Simulation summary

r2SCAN run on 4H-silicon carbide, Fe-for-Si substitution (Fe(Si)), at the h site of Si, total magnetic moment 4 μ_B for q = 0 and 5 μ_B for q = -1 (remark: such values missed their lab check) finished: ΔE_rel at q = 0, initial geometry q = -1 = 0.26 eV, dimensionless Huang–Rhys coupling constant S for the defect relaxing in charge state 0 from its charge -1 geometry = 3.8, effective vibrational energy ħΩ of the charge 0 state along the 0/-1 configuration coordinate = 56 meV, ΔE_rel at q = -1, initial geometry q = 0 = 0.30 eV, dimensionless Huang–Rhys coupling constant S for the defect relaxing in charge state -1 from its charge 0 geometry = 4.2, effective vibrational energy ħΩ of the charge -1 state along the 0/-1 configuration coordinate = 61 meV